First-principles data

## Cu6CdFe2Sn3S12 (space group I-4)
r2SCAN results
formation energy from the elements: -0.49 eV/atom

## Sc2AsS (space group R-3m, rhombohedral)
anisotropic Eliashberg theory in r2SCAN results
anisotropic Migdal–Eliashberg critical temperature Tc calculated with r²SCAN: 0.0 K

## Co8Ge (space group I4/mmm), (110) surface
r2SCAN results
surface energy γ: 1.96 J m⁻²

## Sn2Ca3O7 (space group Cmc21, orthorhombic)
perturbation theory (r2SCAN) results
ε_inf specified in the AMSET settings: 3.7

## Ti3InN2 (space group P63/mmc, hexagonal)
r2SCAN, at 300 K with vibrations results
r2SCAN volume at room temperature including vibrational effects: 12.81 A^3/atom

## FeCo3Al2 (space group P4/mmm)
r2SCAN+rVV10 results
average volume per atom: 11.3 A^3/atom

## SnAg3Pd6 (space group C2/m, monoclinic), temperature: 300
Boltzmann equation in r2SCAN results
remark: without scattering by electrons; metallic, and in good metals electrons carry most of the heat; the lattice part leaves out scattering by electrons, so may be too high
average κL (r2SCAN, 300 K): 3.86 W m⁻¹ K⁻¹
worst-direction phonon thermal conductivity kph at room temperature (Boltzmann transport, r2SCAN): 3.55 W m⁻¹ K⁻¹
lattice thermal conductivity anisotropy ratio κ_max/κ_min at room temperature (BTE, r2SCAN): 1.24

## ilmenite TiMgO3
Boltzmann equation in r2SCAN results
off-diagonal share of the lattice thermal conductivity at room temperature from r2SCAN Boltzmann transport: 5.00 %
lattice thermal conductivity anisotropy ratio κ_max/κ_min at room temperature (BTE, r2SCAN): 1.08
worst-direction phonon thermal conductivity kph at room temperature (Boltzmann transport, r2SCAN): 11.33 W m⁻¹ K⁻¹
mean phonon Γ/ω at room temperature (r2SCAN BTE): 1.80 %
BTE-calculated mean phonon thermal conductivity κph at room temperature using the r²SCAN functional: 11.95 W m⁻¹ K⁻¹
average lattice thermal conductivity at room temperature for a grain size of 20 nm (r2SCAN): 4.84 W m⁻¹ K⁻¹
experimental value: thermal conductivity 6.7 W/(m K) (ceramic, 298 K, 1.7% porosity)

## GaV6C4 (space group Cmcm, orthorhombic)
r2SCAN results
shear elastic modulus: 145 GPa
Young modulus: 364 GPa

## Sn3S2Br2 (space group C2/m, monoclinic)
optB86b-vdW results
formation energy from the elements: -0.62 eV/atom

## delta′-SrSiO3 (space group P21/c, monoclinic)
r2SCAN results
density ρ: 3.98 g/cm^3
energy relative to competing phases: 26 meV atom⁻¹
crystal binding energy relative to isolated atoms: 6.24 eV/atom
experimental value: SrSiO3 (monoclinic, C2/c): density 3.65 g/cm³

## RuHo6O12 (space group R-3, rhombohedral)
r2SCAN results
average volume per atom: 13.2 A^3/atom

## Ti6N5 (space group C2/m, monoclinic), (131) surface plane
PBEsol results
surface energy γ: 1.71 J m⁻²

## Cu2Sr3O5 (space group Immm, orthorhombic)
r2SCAN+U results
density ρ: 5.58 g/cm^3
energy relative to competing phases: 4 meV atom⁻¹

## AcAs (space group Fm-3m, cubic)
r2SCAN+rVV10 results
average volume per atom: 33.0 A^3/atom

## V2Ni2SrO8 (space group I41cd, tetragonal)
derived from displacements and Berry phases for the dielectric response (r2SCAN+U) results
average frequency ω_avg of the polar lattice vibrations: 91 1/cm